First-principles data

r2SCAN+rVV10 gives the clean Al(100) surface after uptake of 6.3 S atoms/nm² (1.27 nm² cell) (remark: a rebuilt layer, which a real surface needn't reach; from a provisional projection) an initial-state average ICOHP of the back bonds to Al left unbroken, for surface Al that gains 1 added S neighbours of -2.06 eV and an avg. ICOHP (Al–Al back bonds, intact), after modification, surface Al bound to 1 added S of -1.52 eV.
r2SCAN+rVV10 gives initially bare NiAl(110), after adsorbing 13.0 S per nm² (0.92 nm² cell) (remark: a rebuilt layer, which a real surface needn't reach; from a provisional projection; r2SCAN+rVV10's magnetism here may be an artefact) an average Ni-Al back-bond ICOHP before surface modification (bonds that stay intact, surface Ni that receives 1 added S) of -1.33 eV and an avg. ICOHP (Ni–Al back bonds, intact), after modification, surface Ni bound to 1 added S of -1.31 eV.